First-principles data

According to PBE0-D3(BJ)//ωB97X-D3(BJ), the precursor complex in the gas-phase ligand metathesis of SnCl2 with SiH(CH3)3 giving SnHCl and SiCl(CH3)3 (singlet spin state) (remark: not checked against measurements) has a H(298 K) − ΣH(free reactants, 298 K) of -41.5 kJ/mol.

According to PBE0-D3(BJ)//ωB97X-D3(BJ), the product complex of the gas-phase ligand exchange Co(Me-amd)2 + Zn(C2H5)2 → Co(Me-amd)(C2H5) + Zn(Me-amd)(C2H5) (quartet; Me-amd: N,N'-dimethylacetamidinate) (remark: not checked against measurements) has a H(298 K) − ΣH(free reactants, 298 K) of -79.2 kJ/mol.

At the PBE0-D3(BJ)//ωB97X-D3(BJ) level, the precursor complex in the gas-phase ligand metathesis of InCl3 with SiH(CH3)3 giving InHCl2 and SiCl(CH3)3 (singlet spin state) (remark: not checked against measurements) shows a H(298 K) − ΣH(free reactants, 298 K) of -55.7 kJ/mol.

According to r²SCAN-D4//ωB97X-D3(BJ), an intermediate of the gas-phase ligand exchange Ir(acac)(cod) + SiH(CH3)3 → IrH(cod) + Si(CH3)3(OC(CH3)(CHC(CH3)(O))) (singlet, whose only reacting bonds are the old Ir-O and the new Ir-H; acac: acetylacetonate, cod: 1,5-cyclooctadiene) (remark: not checked against measurements) has a H(298 K) − ΣH(free reactants, 298 K) of -34.3 kJ/mol.

At the ωB97M-V//ωB97X-D3(BJ) level, the post-reactive complex in the gas-phase reaction of W(CH3O)2F4 with CH3OH to give W(CH3O)3F3 and HF (singlet spin state) (remark: not checked against measurements) shows a H(298 K) − ΣH(free reactants, 298 K) of -24.4 kJ/mol.

According to PW6B95-D3(BJ)//ωB97X-D3(BJ), the initial complex formed between PtF6 and PH3 in the gas phase before protolytic cleavage to Pt(PH2)F5 and HF (triplet electronic state) (remark: not checked against measurements; a run didn't converge; strong spin-orbit coupling is left out) has a H(298 K) − ΣH(free reactants, 298 K) of -176.1 kJ/mol.

According to ωB97M-V//ωB97X-D3(BJ), the reactant complex of the gas-phase protolysis MoO2(acac)2 + CH3CH(CH3)OH → MoO2(CH3CH(CH3)O)(acac) + Hacac (singlet; Hacac: acetylacetone (enol), acac: acetylacetonate) (remark: not checked against measurements) has a H(298 K) − ΣH(free reactants, 298 K) of -40.3 kJ/mol.

According to PBE0-D3(BJ)//ωB97X-D3(BJ), the post-reactive complex in the gas-phase reaction of Ir(NH2)F5 with NH3 to give Ir(NH2)2F4 and HF (total spin 3/2) (remark: not checked against measurements; strong spin-orbit coupling is left out) has a H(298 K) − ΣH(free reactants, 298 K) of -115.8 kJ/mol.

At the ωB97M-V//ωB97X-D3(BJ) level, the reactant complex of the gas-phase ligand exchange IrF6 + Ga(CH3)3 → Ir(CH3)F5 + Ga(CH3)2F (quartet) (remark: not checked against measurements; strong spin-orbit coupling is left out) shows a H(298 K) − ΣH(free reactants, 298 K) of -179.6 kJ/mol.

According to PBE0-D3(BJ)//ωB97X-D3(BJ), the product complex of the gas-phase protolysis Sc(N(CH3)2)3 + CH3OH → Sc(N(CH3)2)2(CH3O) + HN(CH3)2 (singlet spin state) (remark: not checked against measurements) has a H(298 K) − ΣH(free reactants, 298 K) of -197.6 kJ/mol.

According to PW6B95-D3(BJ)//ωB97X-D3(BJ), the reactant complex of the gas-phase protolysis NbH3Cp2 + HCl → NbH3CpCl + CpH (singlet spin state) (remark: not checked against measurements) has a H(298 K) − ΣH(free reactants, 298 K) of -29.1 kJ/mol.

At the ωB97M-V//ωB97X-D3(BJ) level, the precursor complex in the gas-phase ligand metathesis of GaH(C2H5)2 with BH3 giving GaH2(C2H5) and BH2CH2CH3 (singlet spin state) (remark: not checked against measurements) shows a H(298 K) − ΣH(free reactants, 298 K) of -146.6 kJ/mol.